Crystal, Case, Functional, Remark, Nearest-neighbour distance of the Ti atom (Ti–O) [Å]
Ti substituting for Hf in a stack of monoclinic HfO2(010) sandwiched between Mo(110) electrodes with 5.6 extra O atoms/nm², "site in the monoclinic-phase HfO2 film with 7 O bonds, 10.5 Å from the electrode's outermost plane at interface 2, 9.4×10¹³ cm⁻²", DFT (r2SCAN), one site in one model, 1.940